We ran HISS on FeIr3 (No. 194) (remark: not the ground state) and found that its calculated energy band gap is 0.0 eV.

We ran r2SCAN meta-GGA on Au2Co7 (No. 162) (fixed Pd7Au2 cell) and found that its calculated energy band gap is 0.0 eV.